DFT results

| Formula | Symmetry | Functional | Remark | Heat of formation [eV per atom] |
|---|---|---|---|---|
| monoclinic Re3S4SeTe | Cm | vdW-DF | doubtful: it includes the strain energy of another functional's geometry | -0.23 |